Simulation summary

tetragonal MoNi$_2$Rh (P4/mmm, tetragonal) was studied in r²SCAN+rVV10, where its average DOS within approximately ±0.2 eV of the Fermi level equals 0.834 states/eV per atom, its mean carrier speed at the Fermi energy equals 3.014 10⁵ m/s, its spin polarization near E$_F$ equals 41.77 % and its maximum site-projected spin moment equals 0.617 μB.

tetragonal Ag$_4$InSc$_5$ (P4/mmm, tetragonal) (under biaxial strain of +2.25% in the (001) plane, other dimensions fixed) was studied in r²SCAN, where its average DOS within approximately ±0.2 eV of the Fermi level equals 0.749 states/eV per atom, its strain energy per atom equals 11.01 meV/atom and its average in-plane stress (σ$_{xx}$ + σ$_{yy}$)/2 (tensile > 0) equals 3.762 GPa.

Within r²SCAN, tetragonal Ni$_4$Ta$_3$ (I4/mmm, tetragonal) is found to have an average DOS within approximately ±0.2 eV of the Fermi level of 0.467 states/eV per atom.

rutile O$_2$V (applied [110]–[001] shear of +1.12%) was studied in MS-B86bl, where its average DOS within approximately ±0.2 eV of the Fermi level equals 0.437 states/eV per atom, its spin polarization near E$_F$ equals 100 % and its maximum site-projected spin moment equals 1.124 μB.

Within r²SCAN, tetragonal Au$_4$Si (I$\bar{4}$2m, tetragonal) is found to have an average DOS within approximately ±0.2 eV of the Fermi level of 0.101 states/eV per atom.

Within HISS, Zr2NiGeSi (C2/m) is found to have an average DOS within approximately ±0.2 eV of the Fermi level of 0.408 states/eV per atom.

Within r²SCAN, Sc4Zr2Al2SiC (I4/mmm) is found to have an average DOS within approximately ±0.2 eV of the Fermi level of 0.444 states/eV per atom.

Within GGA-PBEsol, tetragonal Ge$_2$Zr (P4/nmm, tetragonal) is found to have an average DOS within approximately ±0.2 eV of the Fermi level of 0.839 states/eV per atom and an energy per atom referenced to the P6222 structure of 183.0 meV/atom.

cubic Ag$_3$Pt (Pm$\bar{3}$m, cubic) (applied [001]–[110] shear of +2.4%) was studied in HSE, where its average DOS within approximately ±0.2 eV of the Fermi level equals 0.244 states/eV per atom and its mean carrier speed at the Fermi energy equals 11.52 10⁵ m/s.

orthorhombic Hf$_4$N (Cmce, orthorhombic) (at 7.5 gigapascals) was studied in GGA-PBEsol, where its average DOS within approximately ±0.2 eV of the Fermi level equals 0.624 states/eV per atom.

Within BEEF-vdW, cubic Cd$_3$V (Pm$\bar{3}$m, cubic) (remark: not the ground state) is found to have an average DOS within approximately ±0.2 eV of the Fermi level of 0.808 states/eV per atom, a mean carrier speed at the Fermi energy of 4.126 10⁵ m/s, a spin polarization near E$_F$ of 28.33 % and a maximum site-projected spin moment of 2.655 μB.

W2VSe6 (C2/m) was studied in rev-vdW-DF2, where its average DOS within approximately ±0.2 eV of the Fermi level equals 0.461 states/eV per atom, its spin polarization near E$_F$ equals 46.57 % and its maximum site-projected spin moment equals 0.645 μB.

trigonal Nb$_3$S$_5$Te (P31m, trigonal) (fixed Zr$_3$TeS$_5$ cell) was studied in mTASK, where its average DOS within approximately ±0.2 eV of the Fermi level equals 0.787 states/eV per atom.

tetragonal GaMnNi$_2$ (I4/mmm, tetragonal) (at 15 gigapascals) was studied in PBEsol+SOC (remark: doubtful: the average over energy may be far from the value at the Fermi level itself, and can even change the other way), where its average DOS within approximately ±0.2 eV of the Fermi level equals 0.512 states/eV per atom.

hexagonal CoIn$_8$ (P$\bar{6}$2m, hexagonal) (-1.5% (0001) biaxial strain) was studied in r²SCAN, where its average DOS within approximately ±0.2 eV of the Fermi level equals 0.463 states/eV per atom and its average in-plane stress (σ$_{xx}$ + σ$_{yy}$)/2 (tensile > 0) equals -1.243 GPa.

TiSe2 (P63mc) (-3% biaxial strain in the (0001) plane) was studied in MS1, where its average DOS within approximately ±0.2 eV of the Fermi level equals 0.272 states/eV per atom.

YRu (Pm-3m) was studied in AM05, where its average DOS within approximately ±0.2 eV of the Fermi level equals 0.919 states/eV per atom and its mean carrier speed at the Fermi energy equals 5.316 10⁵ m/s.

Within LDA+U, LuFeNSe (P4/mmm) (remark: not the ground state) is found to have an average DOS within approximately ±0.2 eV of the Fermi level of 0.617 states/eV per atom, a mean carrier speed at the Fermi energy of 2.306 10⁵ m/s, a spin polarization near E$_F$ of -80.12 % and a maximum site-projected spin moment of 3.400 μB.

Within GFN1-xTB (tight binding), tetragonal AgCl$_4$Cu$_2$ (P$\bar{4}$2m, tetragonal) (at 1 gigapascals) (remark: doubtful: the average over energy may be far from the value at the Fermi level itself, and can even change the other way) is found to have an average DOS within approximately ±0.2 eV of the Fermi level of 2.381 states/eV per atom.

Within MS-PBEl, tetragonal Ag$_4$Cu$_5$ (I4/m, tetragonal) is found to have an average DOS within approximately ±0.2 eV of the Fermi level of 0.317 states/eV per atom.

Within optB88-vdW, orthorhombic CaGeIrSn (Cmc2$_1$, orthorhombic) (at 2 gigapascals) is found to have an average DOS within approximately ±0.2 eV of the Fermi level of 0.397 states/eV per atom.

monoclinic Mo$_3$W (P2/m, monoclinic) (-0.75% axial strain in the [001] direction) was studied in r²SCAN, where its average DOS within approximately ±0.2 eV of the Fermi level equals 0.528 states/eV per atom, its mean carrier speed at the Fermi energy equals 7.579 10⁵ m/s, its strain energy per atom equals 1.053 meV/atom and its uniaxial stress σ (positive in tension) equals -2.733 GPa.

NiAs-type IrSn (P6$_3$/mmc, hexagonal) (at 3 gigapascals) was studied in r²SCAN+rVV10, where its average DOS within approximately ±0.2 eV of the Fermi level equals 0.356 states/eV per atom and its mean carrier speed at the Fermi energy equals 8.531 10⁵ m/s.

tetragonal CaMgSi$_2$Zn (I$\bar{4}$m2, tetragonal) (fixed CaAgZnSi$_2$ cell) was studied in r²SCAN, where its average DOS within approximately ±0.2 eV of the Fermi level equals 0.233 states/eV per atom, its G$_{Hill}$ equals 46.07 GPa, its E$_{Hill}$ equals 116.5 GPa, its C11 equals 139.6 GPa, its C12 equals 46.12 GPa and its C13 equals 52.12 GPa.

Within HSE, cubic AgAu$_4$Pd (F$\bar{4}$3m, cubic) is found to have an average DOS within approximately ±0.2 eV of the Fermi level of 0.226 states/eV per atom.

V5Ir (Cmmm) was studied in GGA-PBEsol, where its average DOS within approximately ±0.2 eV of the Fermi level equals 0.788 states/eV per atom.

Within r²SCAN, rhombohedral Ge$_2$Si$_3$Sn$_5$ (R3m, rhombohedral) is found to have an average DOS within approximately ±0.2 eV of the Fermi level of 0.065 states/eV per atom.

Sc3HfCo4 (Pmmm) (+1.5% biaxial strain in the (001) plane) was studied in GGA-PBEsol, where its average DOS within approximately ±0.2 eV of the Fermi level equals 0.515 states/eV per atom, its spin polarization near E$_F$ equals 33.33 %, its maximum site-projected spin moment equals 0.509 μB, its strain energy per atom equals 4.415 meV/atom and its average in-plane stress (σ$_{xx}$ + σ$_{yy}$)/2 (tensile > 0) equals 3.412 GPa.

monoclinic S$_2$Se$_2$V$_5$ (C2/m, monoclinic) (+1.2% (001) biaxial strain) was studied in HSE, where its average DOS within approximately ±0.2 eV of the Fermi level equals 0.414 states/eV per atom, its strain energy per atom equals 3.747 meV/atom and its average in-plane stress (σ$_{xx}$ + σ$_{yy}$)/2 (tensile > 0) equals 3.284 GPa.

tetragonal Fe$_7$InN$_2$ (P4/mmm, tetragonal) was studied in SOGGA (remark: doubtful), where its average DOS within approximately ±0.2 eV of the Fermi level equals 0.960 states/eV per atom.

Within r²SCAN, orthorhombic La$_4$N$_4$NiPd (Cmmm, orthorhombic) (under biaxial strain of +3.6% in the (001) plane, other dimensions fixed) (remark: doubtful: the k-mesh, or the interpolation on it, may be too coarse) is found to have an average DOS within approximately ±0.2 eV of the Fermi level of 0.170 states/eV per atom.

Within PBEsol+SOC, tetragonal Al$_2$CdMn (I4/mmm, tetragonal) (remark: not the ground state) is found to have an average DOS within approximately ±0.2 eV of the Fermi level of 0.433 states/eV per atom, a maximum site-projected spin moment of 1.476 μB and a maximum absolute local orbital moment of 0.028 μB.